* GaCuSiSe$_{4}$ (I-4), conduction-band electrons: HSE06 with spin–orbit coupling highest power factor over relaxation time (300 K) 6.7 ×10¹⁰ W/(m K² s), highest power factor over relaxation time (600 K) 24 ×10¹⁰ W/(m K² s), highest power factor over relaxation time (900 K) 44 ×10¹⁰ W/(m K² s)
* AsPO$_{4}$ (Pnma), As 3d5/2 level: DFT-HSE06 binding energy from the valence band top 41.64 eV
* ScCuSrTe$_{2}$S (Cmcm): r2SCAN with spin–orbit coupling (remark: The undoped crystal's own electrons and holes change the coefficient by 10 μV/K or more up to 10¹⁸ per cm³ at 600 K and up to 10¹⁹ at 900 K, and the second set's often at heavier doping and lower temperature too. Those values hang on the gap, and on giving electrons and holes the same relaxation time. r2SCAN usually makes a gap too narrow. HSE06 gives these bands a gap of 0.90 eV) undoped Seebeck coefficient (c, 300 K) -218 μV/K, undoped Seebeck coefficient (c, 600 K) -178 μV/K, undoped Seebeck coefficient (c, 900 K) -144 μV/K
* Al2SnO4F2 (Pnma): DFT-r2SCAN highest phonon frequency 873 cm-1, highest longitudinal phonon frequency at gamma 873 cm-1, mean phonon frequency 419 cm-1, Debye temperature of the mean phonon frequency 804 K, widest phonon gap 0 cm-1, zero point energy 77.9 meV/atom
* copper(I) phosphate (P-43m), conduction-band electrons: r2SCAN with spin–orbit coupling (remark: The undoped crystal's own electrons and holes change the coefficient by 10 μV/K or more up to 10²⁰ per cm³ at 300 K, up to 10²⁰ at 600 K and up to 10²⁰ at 900 K, and the second set's often at heavier doping and lower temperature too. Those values, of which some even have their sign reversed, hang on the overlap, and on giving electrons and holes the same relaxation time. r2SCAN can close a real gap. HSE06 gives these bands a gap of 1.15 eV) Seebeck coefficient at 600 K (doping 1e+18 per cm³) -3 μV/K, Seebeck coefficient at 600 K (doping 1e+19 per cm³) -3 μV/K, Seebeck coefficient at 600 K (doping 1e+20 per cm³) -8 μV/K, Seebeck coefficient at 600 K (doping 1e+21 per cm³) -30 μV/K
* geikielite (magnesium titanate): DFT-r2SCAN electronic permittivity 4.38, ionic permittivity 13.6, refractive index 2.09, birefringence 0.271, reflectance below the gap 0.125, electronic polarisability 6.47 Å³ per formula unit [measured: refractive index 2.19 (geikielite (hexagonal), mean index)]
* LiPr$_{2}$C$_{2}$N$_{4}$F$_{3}$ (C2/c): DFT-r2SCAN (remark: 4f levels left out) energy above hull 0.0 meV/atom, density 4.78 g/cm³
* Al$_{4}$InS$_{7}$ (Pmn2$_{1}$), at 600 kelvin: DFT-r2SCAN lattice thermal conductivity within one 100 nm grain (a) 0.89 W/(m K), lattice thermal conductivity within one 100 nm grain (b) 1.2 W/(m K), lattice thermal conductivity within one 100 nm grain (c) 1.5 W/(m K)
* TiAg$_{2}$TeO$_{6}$ (R3), holes in the valence band: HSE06 with spin–orbit coupling Seebeck coefficient at 900 K (doping 1e+18 per cm³) 850 μV/K, Seebeck coefficient at 900 K (doping 1e+19 per cm³) 651 μV/K, Seebeck coefficient at 900 K (doping 1e+20 per cm³) 453 μV/K, Seebeck coefficient at 900 K (doping 1e+21 per cm³) 254 μV/K
* olivine magnesium orthogermanate: DFT-r2SCAN thermal expansion at 300 K (a) 12.8 ppm/K, thermal expansion at 300 K (b) 9.8 ppm/K, thermal expansion at 300 K (c) 6.6 ppm/K
* CeCrS3 (Pnma), at 600 K: DFT-r2SCAN median speed (heat carriers along the best direction) 1.9 km/s, median lifetime (heat carriers along the best direction) 2.9 ps
* WLaSrBaO$_{6}$ (P-1): r2SCAN+U rms displacement at 298 K (La, a) 0.079 Å, rms displacement at 298 K (La, b) 0.075 Å, rms displacement at 298 K (La, c) 0.076 Å, rms displacement at 298 K (W, a) 0.063 Å, rms displacement at 298 K (W, b) 0.061 Å, rms displacement at 298 K (W, c) 0.063 Å
* SnBiLaO$_{6}$ (P-31c), at 300 kelvin: DFT-r2SCAN lattice thermal conductivity within one 100 nm grain (a) 4.5 W/(m K), lattice thermal conductivity within one 100 nm grain (b) 4.5 W/(m K), lattice thermal conductivity within one 100 nm grain (c) 3.6 W/(m K)
* triiron aluminide (Fm-3m): DFT-PBEsol current weighted mean free path at 300 K 10 nm, currents spin polarisation towards the majority 51 %
* Au$_{3}$GeP$_{7}$ (P2$_{1}$/m): r2SCAN with spin–orbit coupling (remark: The undoped crystal's own electrons and holes change the coefficient by 10 μV/K or more up to 10²⁰ per cm³ at 300 K, up to 10²¹ at 600 K and up to 10²¹ at 900 K, and the second set's often at heavier doping and lower temperature too. Those values hang on the overlap, and on giving electrons and holes the same relaxation time. r2SCAN can close a real gap. HSE06 gives these bands no gap) undoped conductivity over relaxation time (300 K) 23 ×10¹⁸ per Ω m s, undoped conductivity over relaxation time (600 K) 26 ×10¹⁸ per Ω m s, undoped conductivity over relaxation time (900 K) 29 ×10¹⁸ per Ω m s
* La$_{3}$SiO$_{2}$N$_{3}$ (Fmm2): DFT-r2SCAN (remark: without LO-TO splitting) top optical phonon 850 cm⁻¹
* BeCdTe$_{2}$ (I-42d): r2SCAN+rVV10 and r2SCAN strongest infrared line 434 cm-1, strongest infrared line's intensity 523 km/mol, total infrared intensity 1112 km/mol, highest polar longitudinal frequency 453 cm-1
* Ca$_{2}$Co$_{2}$B$_{2}$P$_{4}$O$_{16}$(OH)$_{2}$·4H$_{2}$O (P-1): r2SCAN+U net moment 0.07 μB per atom
* Y$_{5}$Ge$_{4}$ (Cmce): DFT-r2SCAN mean on site force constant (Y) 100 N/m, mean on site force constant (Ge) 91 N/m
* monoclinic silicon arsenide: r2SCAN and r2SCAN+rVV10 highest polar longitudinal frequency 509 cm-1
* ScLaO$_{2}$S (P4mm), holes in the valence band: r2SCAN with spin–orbit coupling Seebeck coefficient at 900 K (doping 1e+18 per cm³) 726 μV/K, Seebeck coefficient at 900 K (doping 1e+19 per cm³) 528 μV/K, Seebeck coefficient at 900 K (doping 1e+20 per cm³) 334 μV/K, Seebeck coefficient at 900 K (doping 1e+21 per cm³) 161 μV/K
* Ti$_{2}$ZrPb$_{3}$O$_{9}$ (Pmm2), conduction-band electrons: r2SCAN with spin–orbit coupling highest power factor over relaxation time (300 K) 11 ×10¹⁰ W/(m K² s), highest power factor over relaxation time (600 K) 16 ×10¹⁰ W/(m K² s), highest power factor over relaxation time (900 K) 19 ×10¹⁰ W/(m K² s)
* indium sulfide (I4$_{1}$md), holes in the valence band: r2SCAN with spin–orbit coupling Seebeck coefficient at 900 K (doping 1e+18 per cm³) 766 μV/K, Seebeck coefficient at 900 K (doping 1e+19 per cm³) 568 μV/K, Seebeck coefficient at 900 K (doping 1e+20 per cm³) 370 μV/K, Seebeck coefficient at 900 K (doping 1e+21 per cm³) 177 μV/K
* gadolinium cuprate (Cmce): DFT-r2SCAN percent change of axes for 1 percent of volume (a) 0.50, percent change of axes for 1 percent of volume (b) 0.26, percent change of axes for 1 percent of volume (c) 0.25